Calculated properties

Formula	Space group	Case	Theory	Calculated band gap [eV]
Mg2FeGa3	Cmcm	-	optPBE-vdW	0.00
BaAgSi	-	(11-20) film, about 11 Å thick (on the ordered crystal's own axes), with Au for the outermost Ag	HSE06	0.00